Computed values

## Co4SmB (space group P6/mmm, no. 191)
r²SCAN results
heat of formation: -0.17 eV per atom

## MnP2 (manganese diphosphide) (space group Pnnm, no. 58)
r2SCAN+rVV10 results
net magnetization: 0.00 μB/atom

## Li7Ni2N3 (space group P-3m1)
r²SCAN results
theoretical density: 2.69 g/cc
decomposition energy ΔEd (compound minus competing phases): 4 meV per atom
cohesive energy: 3.32 eV per atom

## OsMnZr (space group Imma, no. 74)
r²SCAN results
theoretical density: 11.40 g/cc
decomposition energy ΔEd (compound minus competing phases): 3 meV per atom
cohesive energy: 6.09 eV per atom
DOS at the Fermi level: 0.76 per eV per atom

## Cu4SnTe4 (space group P-1)
r2SCAN+rVV10 results
theoretical density: 6.64 g/cc
decomposition energy ΔEd (compound minus competing phases): 35 meV per atom
cohesive energy: 3.43 eV per atom
DOS at the Fermi level: 0.30 per eV per atom

## RuScAg2O5 (space group Pnma, no. 62)
r²SCAN results
theoretical band gap: 0.55 eV

## FeCaO2 (space group P-421m, no. 113), start: r²SCAN
G0W0@r2SCAN results
G0W0 quasiparticle band gap (r2SCAN starting point): 2.17 eV
smallest same-spin direct gap from G0W0 on top of r²SCAN: 2.28 eV
energy separation between spin-up and spin-down conduction band edges from one-shot GW on r2SCAN: 0.00 eV
exchange splitting of the valence band maximum from G₀W₀ on top of r²SCAN: 0.00 eV

## rutile-type silicon dioxide
r2SCAN+rVV10 results
heat of formation: -2.96 eV per atom
expt.: formation enthalpy -874.4 kJ/mol (stishovite, 298 K)